DFT results

Formula, Space group, Case, Method, Surface energy σ [J/m^2]
Sr₄Ti₄Ge₅O₂₂, "P2₁/c, no. 14", (20-1) surface, r2SCAN, 1.06
ordered ScAs₀.₅P₀.₅, "P6₃/mmc, no. 194", (11-28) surface, r2SCAN, 1.25
Sr3YScO6, R-3c, (21-31) surface, r2SCAN, 1.21
Ge₂Ta₂O₇, "Cmc2₁, no. 36", (130) surface, r²SCAN+rVV10, 0.80